Calculated properties

Q: What does HSE06 on r²SCAN geometries give for a Zn atom (bonded to 4 O at 1.91 to 2.03 Å) in amorphous InGaZnO4 (defect-free, quenched sample 6) (remark: such values missed their lab check; a learned potential made the glass)?
A: The ⁶⁷Zn quadrupole coupling constant (C_Q) is 21.0 MHz.

Q: What does transition-state theory on optB88-vdW//r²SCAN+rVV10 give for (cyclopentadienyl)tris(dimethylamido)hafnium adsorbed on a full inhibitor layer of pyrrole (bound by pyrrole → C4H4N* + ½ H2; 4.0 per nm²), less one molecule per cell, on Cu (111), bare (1.48 nm² periodic slab, gas held at 10 Pa) (remark: not checked against measurements; with estimated vibrations)?
A: The log10(θ) at adsorption-desorption equilibrium for the intact molecule, 250 °C, reactions ignored is -3.6.

Task: estimate the ωB97X-D3(BJ) result for gaseous Zn(NEt2)2⁺ (doublet, cation of: bis(diethylamido)zinc).
Answer: minimum center–ligand bond length r(Zn–N) 1.785 Å, max. central atom-ligand distance d(Zn-N) 1.920 Å and angle between two Zn–N bonds 180 deg

Q: What does HSE give for Cr_W with an adjacent S vacancy in freestanding single-layer 2H-WS2 (remark: such sites, shapes and spins missed their lab check)?
A: The distance from Cr to the nearest S atom, charge state q = +1 is 2.30 Å, the Bader charge of the Cr atom in charge state +1 is 1.16 e, the distance from Cr to the nearest S atom, charge state q = 0 is 2.30 Å, the Bader charge of the Cr atom in charge state 0 is 1.17 e, the distance from Cr to the nearest S atom, charge state q = -1 is 2.30 Å and the Bader charge of the Cr atom in charge state -1 is 1.15 e.

Q: What does r²SCAN ΔSCF give for the (N_Si–Sn_Si) defect complex in silicon (charge +1, atom: N with 3 Si at 1.96 Å and 1 Sn at 2.41 Å, part of the defect) (remark: such values missed their lab check; one k-point can split like atoms by about 0.3 eV)?
A: The N 1s BE shift due to initial-state effects, relative to the N-on-Si defect at q = -1 is 2.08 eV.

Task: estimate the r²SCAN+rVV10 result for the band of the C-H stretch of CH bonded to two C and Hf (5 modes per cell) at the reacting site after the step O-H* + O-Hf(C5H5)(NMe2)2* → (O)2Hf(C5H5)(NMe2)* + HNMe2 (earlier: HfCp(NMe2)3 binds at O-H and loses NMe2 as HNMe2) on amorphous SiO2 with 4.1 OH per nm² (1.5 nm² cell) (remark: such values missed their lab check in r2SCAN+rVV10; one small patch, and a learned potential made the glass; the product may have lower forms).
Answer: ω_harm (lowest mode of the band) 3198 cm^-1 and position of the band's highest-lying mode in the harmonic approximation 3229 cm^-1

Q: What does ωB97X-D3(BJ) give for gaseous HfCpBr3⁺ (doublet, cation of: tribromo(cyclopentadienyl)hafnium)?
A: The vibrational zero-point energy is 2.348 eV.

Task: estimate the r²SCAN-D4/SMD//B3LYP-D4 result for the aqueous Si etch reaction in which water assisted by NH2(CH2)2NH2 splits the Si-Si bond of the model cluster Si(SiH3)F2-SiH3 (3 extra explicit H2O, [etchant] = 1 M, associative pathway) (remark: this method missed its lab check; in ωB97M-V/SMD it lies below a neighboring minimum, so is no barrier from that side).
Answer: ΔG‡(TS2, H transfer) measured from the separated reactants at 25 °C -25.9 kJ mol⁻¹

Task: estimate the HISS result for V_Ga in beta-gallium oxide (Ga site, CN = 4 (O), d_avg = 1.84 Å, M = 2 μB (q = -1), 1 μB (q = -2), metastable at q = -1) (remark: one charge is never the lowest (negative U); such values missed their lab check).
Answer: FWHM at 0 K of the luminescence from electron capture by a centre of charge -1 0.62 eV

Task: estimate the r²SCAN+rVV10 result for the reaction ZnEt* → Zn* + Et* (further dissociation; following ZnEt2 → ZnEt* + Et*; the grafted Zn is bonded to three Ir of the surface) on bare Ir(111) facet (periodic surface cell, 1.02 nm²) (remark: not checked against measurements).
Answer: reaction energy, E(products) − E(reactants) 0.12 eV

Task: estimate the ωB97M-V//ωB97X-D3(BJ) result for gaseous GeClI (name: chloroiodogermylene).
Answer: iodine 5p content of the orbital vacated by vertical electron removal 68 %, germanium 4s content of the orbital vacated by vertical electron removal 11 %, germanium 4p content of the orbital vacated by vertical electron removal 10 %, chlorine 3p content of the orbital vacated by vertical electron removal 9 % and r_rms of the orbital vacated on vertical ionisation 2.1 Å

Q: What does harmonic transition-state theory on rev-vdW-DF2 give for hydrogen transfer to the surface (Si3H8* → SiH3SiH2SiH2* + H*) on Si-terminated C54-TiSi2(111) with an initial Cl adatom density of 10.3 nm⁻² (cell cross-section 1.36 nm^2) (remark: this method missed its lab check on clean surfaces' barriers; the surface itself rearranges; the layer rearranges into a lower form than its reference; an adsorbed state may be short-lived; it may split as it lands; the layer has a lower arrangement that the search missed; counts from the reactant's rearranged layer; the top may be too high, as its layer is in a higher form than the reactant's; may include a further rebuilding of the surface)?
A: The log10(k_1/s⁻¹), forward step, T = 200 °C is -8.3, the log10(k_1/s⁻¹), forward step, T = 300 °C is -4.8 and the log10(k_1/s⁻¹), forward step, T = 400 °C is -2.3.